Simulation summary

formula & symmetry & case & theory & remark & energy of formation [eV/atom] & experimental value \\
\hline
BaAuAgGe2 & I-4m2 & - & DFT-HSE06 & doubtful: it includes the strain energy of another functional's geometry & -0.42 & - \\
Y2Cu2Se & P-6m2 & - & DFT-r2SCAN & - & -0.95 & - \\
V3S5Se & P3m1 & - & SevenNet-l3i5 (machine-learned potential) & doubtful: it includes the strain energy of another functional's geometry & -0.84 & - \\
YPdMn & Pmma & - & PET-OMat-S (machine-learned potential) & not the ground state; doubtful: it relaxed to a cell whose proportions differ from the given one's by over 8% & -0.31 & - \\
CaPdAgSi2 & I-4m2 & - & DFT-r2SCAN & - & -0.53 & - \\
La2AlSi & Amm2 & - & optB88-vdW & - & -0.59 & - \\
UWB4 & Cmmm & - & DFT (LDA) & doubtful: it includes the strain energy of another functional's geometry & -0.49 & - \\
C6F4S4 & P2_1/c & - & HSE06+D3(BJ) & - & -0.30 & - \\
PbGeSi & P-3m1 & - & SevenNet-l3i5 (machine-learned potential) & - & 0.10 & - \\
NbO2 & C2/m & - & DFT-HSE06 & - & -2.61 & NbO2 (I41/a): formation enthalpy = -799.3 kJ/mol, or -2.761 eV/atom (298 K) \\
Ba7As3N2 & I4/mmm & - & PET-MAD-S 1.6 (machine-learned potential) & - & -1.04 & - \\
CaLaY2Te4 & P2/m & - & DFT-PBEsol & - & -1.50 & - \\
ordered Mg3Ga0.5Al0.5 & P4/mmm & - & DFT-HSE06 & doubtful: it includes the strain energy of another functional's geometry & -0.04 & - \\
Cs3LuF6 & Fm-3m & - & PET-MAD-S 1.6 (machine-learned potential) & - & -3.55 & - \\
Zr2O & P-3m1 & - & r2SCAN+rVV10 & - & -2.00 & - \\
ordered In0.75Ga0.25Lu & P4/mmm & - & WC & doubtful: it includes the strain energy of another functional's geometry & -0.47 & - \\
PSO & I4/mmm & - & DFT (LDA) & - & -0.65 & - \\
ScMg3AlO6 & R3m & - & DFT-r2SCAN & doubtful: it includes the strain energy of another functional's geometry & -3.26 & - \\
NbRu5Ge4 & P4/mmm & - & DFT (LDA) & - & -0.26 & - \\
Eu2Pd2Al & Fdd2 & - & PET-OMat-S (machine-learned potential) & - & -0.76 & - \\
SnGe6S2Se5 & C2/m & - & PET-MAD-S 1.6 (machine-learned potential) & - & -0.18 & - \\
Ba8Cu3Au3Zn2 & Fmm2 & Fmm2-ordered, unlike-pair fraction 25% & SG4 & doubtful: it includes the strain energy of another functional's geometry & -0.24 & - \\
MnCo4Pd & P3m1 & - & DFT-r2SCAN & doubtful & 0.05 & - \\
LiYNiSn & F-43m & - & DFT-HSE06 & doubtful: it includes the strain energy of another functional's geometry & -0.68 & - \\
FeGa12 & Im-3 & - & DFT-r2SCAN & - & 0.08 & - \\
WTa3S7Te & Pm & - & SevenNet-0 (machine-learned potential) & doubtful: it includes the strain energy of another functional's geometry & -0.94 & - \\
CaRhN & P4_2/mmc & - & DFT (LDA) & doubtful: it includes the strain energy of another functional's geometry & -0.80 & - \\
C10H4O2Se4 & P-1 & - & mBEEF & doubtful: it includes the strain energy of another functional's geometry & -0.10 & - \\
Sr2Ti2Sb2OF2 & I4/mmm & - & DFT-PBEsol & - & -2.29 & - \\
BaCu2P2 & I4/mmm & - & PET-OMat-S (machine-learned potential) & - & -0.54 & - \\
Pd3Au4 & Immm & - & mBEEF & doubtful: it includes the strain energy of another functional's geometry & -0.11 & - \\
RuCu3Co5 & I-4m2 & - & PET-OMat-S (machine-learned potential) & - & 0.69 & - \\